[binary-encounter-Bethe (BEB) theory on G0W0 levels//ωB97X-D3(BJ)] gaseous Sb(NMe2)2, name: bis(dimethylamido)antimony (remark: not checked against measurements): total ionisation cross section σ_ion for 50 eV electrons = 22.0 Å², total ionisation cross section σ_ion for 70 eV electrons = 22.7 Å², total ionisation cross section σ_ion for 100 eV electrons = 21.7 Å², total ionisation cross section σ_ion for 200 eV electrons = 16.8 Å², total ionisation cross section σ_ion for 500 eV electrons = 9.66 Å², total ionisation cross section σ_ion for 1000 eV electrons = 5.81 Å²
[binary-encounter-Bethe (BEB) theory on G0W0 levels//ωB97X-D3(BJ)] gaseous Y(EtCp), name: (ethylcyclopentadienyl)yttrium (remark: not checked against measurements; a ground state's spin is unsure): total ionisation cross section σ_ion for 50 eV electrons = 24.1 Å², total ionisation cross section σ_ion for 70 eV electrons = 24.4 Å², total ionisation cross section σ_ion for 100 eV electrons = 23.0 Å², total ionisation cross section σ_ion for 200 eV electrons = 17.5 Å², total ionisation cross section σ_ion for 500 eV electrons = 10.0 Å², total ionisation cross section σ_ion for 1000 eV electrons = 6.03 Å²
[binary-encounter-Bethe (BEB) theory on G0W0 levels//ωB97X-D3(BJ)] gaseous Ir(NMe2)2, name: bis(dimethylamido)iridium (remark: not checked against measurements): total ionisation cross section σ_ion for 50 eV electrons = 25.1 Å², total ionisation cross section σ_ion for 70 eV electrons = 26.1 Å², total ionisation cross section σ_ion for 100 eV electrons = 25.1 Å², total ionisation cross section σ_ion for 200 eV electrons = 19.8 Å², total ionisation cross section σ_ion for 500 eV electrons = 11.6 Å², total ionisation cross section σ_ion for 1000 eV electrons = 6.99 Å²
[binary-encounter-Bethe (BEB) theory on G0W0 levels//ωB97X-D3(BJ)] gaseous V(OiPr), name: isopropoxovanadium (remark: not checked against measurements): total ionisation cross section σ_ion for 50 eV electrons = 15.0 Å², total ionisation cross section σ_ion for 70 eV electrons = 15.8 Å², total ionisation cross section σ_ion for 100 eV electrons = 15.5 Å², total ionisation cross section σ_ion for 200 eV electrons = 12.5 Å², total ionisation cross section σ_ion for 500 eV electrons = 7.50 Å², total ionisation cross section σ_ion for 1000 eV electrons = 4.59 Å²
[binary-encounter-Bethe (BEB) theory on G0W0 levels//ωB97X-D3(BJ)] gaseous P(NH2)2, name: diamidophosphorus (remark: not checked against measurements): total ionisation cross section σ_ion for 50 eV electrons = 9.35 Å², total ionisation cross section σ_ion for 70 eV electrons = 9.68 Å², total ionisation cross section σ_ion for 100 eV electrons = 9.27 Å², total ionisation cross section σ_ion for 200 eV electrons = 7.21 Å², total ionisation cross section σ_ion for 500 eV electrons = 4.17 Å², total ionisation cross section σ_ion for 1000 eV electrons = 2.51 Å²
[binary-encounter-Bethe (BEB) theory on G0W0 levels//ωB97X-D3(BJ)] gaseous Ru(PF3)2, name: bis(trifluorophosphine)ruthenium (remark: not checked against measurements; a ground state's spin is unsure): total ionisation cross section σ_ion for 50 eV electrons = 16.2 Å², total ionisation cross section σ_ion for 70 eV electrons = 18.2 Å², total ionisation cross section σ_ion for 100 eV electrons = 18.7 Å², total ionisation cross section σ_ion for 200 eV electrons = 16.4 Å², total ionisation cross section σ_ion for 500 eV electrons = 10.4 Å², total ionisation cross section σ_ion for 1000 eV electrons = 6.55 Å²
[binary-encounter-Bethe (BEB) theory on G0W0 levels//ωB97X-D3(BJ)] gaseous ZrClBr, name: bromochlorozirconium (remark: not checked against measurements): total ionisation cross section σ_ion for 50 eV electrons = 13.2 Å², total ionisation cross section σ_ion for 70 eV electrons = 13.3 Å², total ionisation cross section σ_ion for 100 eV electrons = 12.4 Å², total ionisation cross section σ_ion for 200 eV electrons = 9.36 Å², total ionisation cross section σ_ion for 500 eV electrons = 5.28 Å², total ionisation cross section σ_ion for 1000 eV electrons = 3.15 Å²
[binary-encounter-Bethe (BEB) theory on G0W0 levels//ωB97X-D3(BJ)] gaseous Ta(NEtMe), name: (ethylmethylamido)tantalum (remark: not checked against measurements): total ionisation cross section σ_ion for 50 eV electrons = 18.9 Å², total ionisation cross section σ_ion for 70 eV electrons = 19.2 Å², total ionisation cross section σ_ion for 100 eV electrons = 18.1 Å², total ionisation cross section σ_ion for 200 eV electrons = 13.8 Å², total ionisation cross section σ_ion for 500 eV electrons = 7.94 Å², total ionisation cross section σ_ion for 1000 eV electrons = 4.77 Å²
[binary-encounter-Bethe (BEB) theory on G0W0 levels//ωB97X-D3(BJ)] gaseous InMe(O2CH), name: (formato)(methyl)indium (remark: not checked against measurements): total ionisation cross section σ_ion for 50 eV electrons = 11.7 Å², total ionisation cross section σ_ion for 70 eV electrons = 12.7 Å², total ionisation cross section σ_ion for 100 eV electrons = 12.7 Å², total ionisation cross section σ_ion for 200 eV electrons = 10.6 Å², total ionisation cross section σ_ion for 500 eV electrons = 6.58 Å², total ionisation cross section σ_ion for 1000 eV electrons = 4.09 Å²
[binary-encounter-Bethe (BEB) theory on G0W0 levels//ωB97X-D3(BJ)] gaseous VI, name: vanadium monoiodide (remark: not checked against measurements): total ionisation cross section σ_ion for 50 eV electrons = 10.7 Å², total ionisation cross section σ_ion for 70 eV electrons = 10.7 Å², total ionisation cross section σ_ion for 100 eV electrons = 9.99 Å², total ionisation cross section σ_ion for 200 eV electrons = 7.65 Å², total ionisation cross section σ_ion for 500 eV electrons = 4.43 Å², total ionisation cross section σ_ion for 1000 eV electrons = 2.67 Å²